formula	space group	theory	computed excess of the least direct gap over the band gap, by the optimally tuned hybrid [eV]
Ca6HfO8	Fm-3m	an optimally tuned hybrid (PBE-based, with a spin-orbit correction)	0.00
Sr6HfO8	Fm-3m	an optimally tuned hybrid (PBE-based, with a spin-orbit correction)	0.00